First-principles data

According to ωB97M-V//ωB97X-D3(BJ), the gas-phase dissociation SbH2(OiPr)⁺ → SbH2 + OiPr⁺ (rearranged) (remark: not checked against measurements; the ion is at best metastable) has an energy of dissociation at 0 K of -0.48 eV.